Σ11 (110)/(-7 -7 12)[1-10] asymmetric tilt grain boundary in bcc W by r²SCAN (remark: not checked against measurements) -> W_sep referenced to bulk-cut surfaces after relaxation 4.56 J/m², work of separation of the perfect crystal along the grain boundary planes 7.35 J/m²
the Σ3 (552)/(112)[1-10] asymmetric tilt grain boundary in fcc Al by r²SCAN (remark: not checked against measurements) -> W_sep referenced to bulk-cut surfaces after relaxation 1.92 J/m², work of separation of the perfect crystal along the grain boundary planes 2.16 J/m²
Σ11 (77-1)/(-5-57)[1-10] asymmetric tilt grain boundary in rock-salt MgO by r²SCAN (remark: not checked against measurements) -> W_sep referenced to bulk-cut surfaces after relaxation 4.48 J/m², work of separation of the perfect crystal along the grain boundary planes 6.95 J/m²